| formula | symmetry | theory | remark | m_e* [m_0] |
|---|---|---|---|---|
| tetragonal BeCaSe₂ | I4̄2d | PBEsol | - | 1.11 |
| tetragonal Bi₄Sr₄Rb₃K | I4mm | PBEsol | - | 0.15 |
| monoclinic AlPS₂Se₂ | C2 | N12 | - | 0.82 |
| monoclinic calcium metaplumbate (CaPbO₃) | C2/m | r2SCAN+rVV10 | - | 0.32 |
| cubic PbTiCa₂O₆ | Fm3̄m | r²SCAN | - | 0.38 |
| trigonal Sr₃STe₂ | P3̄m1 | r²SCAN | - | 0.38 |
| tetragonal AlCuSiSe₄ | I4̄ | r2SCAN+D3(BJ)+SOC | doubtful | 1.05 |
| orthorhombic SnInF₅ | Immm | vdW-DF | - | 0.62 |
| rhombohedral Ti₂FeLiO₆ | R3 | PBEsol | not the ground state | 3.22 |
| AgAu2TeSe3I | Cm | PBEsol | - | 0.16 |
| monoclinic Tl₃OCl | C2/m | r2SCAN+rVV10 | - | 0.35 |
| cubic Rb₃OI | Pm3̄m | PBEsol | - | 0.27 |
| Ag2CdSiS4 | Pmn21 | PBEsol | - | 0.18 |
| monoclinic Sc₃Rb₂KTe₆ | Cm | LDA | doubtful | 0.58 |
| trigonal WAlScO₆ | P3̄1c | r2SCAN+D3(BJ)-ATM | - | 2.36 |
| trigonal sodium hexafluorostannate(IV) (Na₂SnF₆) | P3̄1m | v2-sregTM | - | 0.62 |